Calculated properties

crystal & space group & case & method & result \\
\hline
monoclinic Hf$_{2}$CuGe & P2$_{1}$/m, no. 11 & - & hybrid DFT (HSE06) & density of states within about 0.2 eV of the Fermi level 0.577 states/eV per atom \\
Rh3Ni & Pmmm & (110) surface, 6.5 Å film & DFT (r2SCAN) & density of states within about 0.2 eV of the Fermi level 1.329 states/eV per atom; spin polarisation near the Fermi level -0.57 %; largest spin moment on one atom 1.084 μB \\
ThPt2 & I4/mmm & (100) surface, 8.3 Å film & DFT (r2SCAN) & density of states within about 0.2 eV of the Fermi level 0.591 states/eV per atom \\
tetragonal TaNbC$_{2}$ & I4$_{1}$/amd, no. 141 & (1 0 1) slab, 8.0 Å film & DFT-PBEsol & density of states within about 0.2 eV of the Fermi level 0.373 states/eV per atom \\
orthorhombic ZrNiGe & Pnma, no. 62 & (0 1 0) slab, 3.9 Å film & DFT (r2SCAN) & density of states within about 0.2 eV of the Fermi level 0.517 states/eV per atom \\
rhombohedral SrIrNiZn & R3m, no. 160 & (11$\bar{2}$0) slab, 6.3 Å film & HSEsol & density of states within about 0.2 eV of the Fermi level 0.431 states/eV per atom \\
monoclinic NiFe$_{2}$Se$_{4}$ & C2/m, no. 12 & (0 0 1) slab, 15.6 Å film & N12 & density of states within about 0.2 eV of the Fermi level 0.848 states/eV per atom; spin polarisation near the Fermi level -5.39 %; largest spin moment on one atom 1.845 μB \\
hexagonal Ti$_{3}$In$_{3}$Al$_{2}$ & P$\bar{6}$2m, no. 189 & (10$\bar{1}$0) slab, 6.4 Å film & hybrid DFT (HSE06) & density of states within about 0.2 eV of the Fermi level 0.621 states/eV per atom \\
tetragonal Si$_{4}$C & I4$_{1}$/amd, no. 141 & (1 0 1) slab, 10.4 Å film & DFT (LDA) & density of states within about 0.2 eV of the Fermi level 0.270 states/eV per atom \\
rhombohedral LaPdAuAg & R3m, no. 160 & (11$\bar{2}$0) slab, 11.5 Å film & DFT-PBEsol & density of states within about 0.2 eV of the Fermi level 0.467 states/eV per atom \\
tetragonal Pd$_{2}$Ni & I4/mmm, no. 139 & - & HSEsol & density of states within about 0.2 eV of the Fermi level 0.306 states/eV per atom; spin polarisation near the Fermi level -36.70 %; largest spin moment on one atom 1.317 μB \\
hexagonal Y$_{3}$Pt$_{2}$AuZn$_{3}$ & P$\bar{6}$2m, no. 189 & - & OFR2 & density of states within about 0.2 eV of the Fermi level 0.684 states/eV per atom \\